Computed values

r2SCAN predicts that Sr3Ir4In4 [I-43m] has a magnitude of the In quadrupole coupling constant of 400 MHz and a highest In NQR frequency of 66.7 MHz. r2SCAN predicts that SrLaPtAu [Amm2] has a magnitude of the La quadrupole coupling constant of 25.1 MHz and a highest La NQR frequency of 5.08 MHz. r2SCAN gives Ca3OsN3 [P6_3/m] a magnitude of the N quadrupole coupling constant of 0.397 MHz and a highest N NQR frequency of 0.360 MHz. r2SCAN+rVV10 gives Ca(NH2SO3)2·4H2O [C2/c] a magnitude of the N quadrupole coupling constant of 4.77 MHz, a highest N NQR frequency of 4.10 MHz, an EFG V_zz (S) of 0.83 ×10²¹ V/m², a quadrupole asymmetry parameter for sulfur of 0.90, a magnitude of the S quadrupole coupling constant of 1.39 MHz and a highest S NQR frequency of 0.780 MHz.